Computed values

PbHgSn₂Se₄ (#12)
functional: DFT (LDA)
mean atomic volume: 25.1 Å3/atom

Mo₂OF₈ (#12)
functional: vdW-DF-C09
mean atomic volume: 14.7 Å3/atom